Simulation summary

VMo7 [P4/mmm], Ta-for-vanadium substitution, 1 out of 4 by DFT (r2SCAN) => a-axis lattice constant 4.438 Å, cell parameter along the c axis 6.280 Å, mean dopant-site bond length (CN = 8) 2.745 Å, volume change per atom 0.945 %
SrCuO2, slab model of the (100) surface, t ≈ 9 Å, outermost Cu atoms replaced with Zn by DFT (PBEsol) => theoretical band gap 0.0 eV
CaNiPN, slab model of the (100) surface, thickness ≈ 7 Å, indices referred to the ordered cell by DFT (r2SCAN) => vacuum work function 3.3 eV
Ca4LaY3Te8 [R-3m], S-for-Te substitution (next to 3 Ca, 1 La and 2 Y), 1 out of 16 by BEEF-vdW => DOS within ~0.4 eV of EF 0.496 states/eV per atom
Sc6P3Sb2Bi [C2/m] by DFT (PBEsol) => E_form -1.2 eV per atom
Y2Cu3GaGe4 [P-4m2], neutral Y-on-Ge antisite (site 2 of 3), 30-atom cell, from the pure elements by DFT (PBEsol) => E_f 1.4 eV
(101) Nb4GaSb2 surface [I4/mcm], 11.2 Å thin film by DFT (r2SCAN) => average nearest-neighbour interatomic distance 2.684 Å, film thickness (nucleus to nucleus) 10.07 Å, shortest interatomic distance d_min 2.522 Å
(110) Cu2CdSiS2Se2 surface [Fmm2], 8.3 Å thin film by HISS (remark: doubtful: it includes the strain energy of another functional's geometry) => surface energy 0.8 J m-2
chromium nitride (CrN) [I4/mmm] by HISS => DOS within ~0.4 eV of EF 0.000 states/eV per atom, largest local magnetic moment (spin contribution) 2.585 Bohr magnetons [experiment: CrN (NaCl type): ordered moment 2.4 μB (for Cr, low temperature, neutron diffraction)]
RbSb [P212121], (001) surface, 12.7 Å film by hybrid DFT (HSE06) => theoretical band gap 1.3 eV [experiment: bulk RbSb (P212121): band gap 0.88 eV]
Hf3S5Te [P31m], two-dimensional structure, 1-layer by HSE06+BSE => binding energy of the lowest zero-momentum exciton 0.634 eV, excitation energy of the lowest-lying bright excitonic state 1.499 eV
CuHg2AlS4 [I-4] by DFT (PBEsol) => E_form -0.5 eV per atom